cubic Li in Im-3m
functional: r2SCAN
density of states within about 0.2 eV of the Fermi level: 0.438 states/eV per atom
mean Fermi velocity: 9.302 10⁵ m/s